Crystal & Space group & Functional & Remark & Energy of formation [eV/atom] & experiment \\
\hline
tetragonal NbLiO3 & P4/mbm, tetragonal & DFT-PBEsol & - & -2.58 & NbLiO3 (R3c): formation enthalpy = -1338 kJ/mol \\
Si4C3Ge & P3m1 & DFT (r2SCAN) & doubtful: it includes the strain energy of another functional's geometry & 0.04 & - \\
monoclinic Sb4S3Te3 & P2/m, monoclinic & DFT (LDA) & - & -0.19 & - \\
rhombohedral CoAgAsCl & R3m, rhombohedral & DFT-PBE & - & -0.13 & - \\
hexagonal W3Ta2N5 & P-6m2, hexagonal & DFT (LDA) & doubtful: it includes the strain energy of another functional's geometry & -0.90 & - \\
monoclinic AgInO & C2/m, monoclinic & DFT (LDA) & doubtful: it includes the strain energy of another functional's geometry & -0.54 & - \\
orthorhombic HCoO2 & Cmcm, orthorhombic & DFT-PBEsol & - & -1.13 & - \\
monoclinic Sn9C & Cm, monoclinic & DFT-PBEsol & - & 0.29 & - \\
monoclinic AlGaAs2 & Cm, monoclinic & DFT (r2SCAN) & doubtful: it includes the strain energy of another functional's geometry & -0.53 & - \\
Zn6STe5 & Cm & PET-OMat-S (machine-learned potential) & - & -0.50 & - \\
rhombohedral Hg5SeTe4 & R3m, rhombohedral & DFT (r2SCAN) & - & -0.19 & - \\
Ge3SSe2 & Immm & DFT-PBEsol & doubtful: it includes the strain energy of another functional's geometry & -0.25 & - \\